Computed values

monoclinic Nb6C5 by LAK (remark: doubtful: it includes the strain energy of another functional's geometry) -> enthalpy of formation -0.7 eV per atom
ThCoZn4 (Cmcm) by AM05 (remark: doubtful: it includes the strain energy of another functional's geometry) -> enthalpy of formation -0.2 eV per atom
AuIn4 (Ccce) by DFT (r2SCAN) -> enthalpy of formation -0.2 eV per atom
MgCd2Zn5O8 (P3m1) by DFT-PBEsol -> enthalpy of formation -1.5 eV per atom
Ba2Ge2Se3Te3 (Cm) by DFT (LDA) -> enthalpy of formation -0.7 eV per atom
K2CdF2I2 (P4/mmm) by DFT (LDA) -> enthalpy of formation -2.3 eV per atom
B8NAs4Sb3 (P3m1) by PET-OMat-S (machine-learned potential) -> enthalpy of formation 0.4 eV per atom
SiSeI2 (C2/m) by rev-vdW-DF2 -> enthalpy of formation -0.2 eV per atom
Sb2GaP2As (P3m1) by PET-MAD-S 1.6 (machine-learned potential) -> enthalpy of formation 0.1 eV per atom
ordered In1.5Ga0.5O3 (R3) by MACE-MPA-0+D3(BJ) (machine-learned potential) -> enthalpy of formation -1.9 eV per atom
HfTaC2 (R-3m) by DFT-PBEsol -> enthalpy of formation -0.9 eV per atom
Bi4Si3O12 (I-43d) by DFT-PBEsol -> enthalpy of formation -2.0 eV per atom